DFT results

## CsFe4Te4 (Pmmm, orthorhombic)
DFT (r2SCAN) results
net spin moment: 0.0 Bohr magnetons per atom

## Sc2In2N (R-3m, rhombohedral)
DFT (r2SCAN) results
ΔEf: -1.0 eV per atom

## Ni10Ge2AsO16 (R-3m, rhombohedral)
DFT (r2SCAN) results
maximum local magnetic moment: 1.59 μ_B
magnetisation μ0M: 0.31 T
magnitude of the spin polarisation P at the Fermi energy: 24 %
energy advantage of parallel spin alignment over the best alternative arrangement: -47 meV per magnetic atom

## LiZnGa (Pnma)
DFT (r2SCAN) results
volume: 15 Å3/atom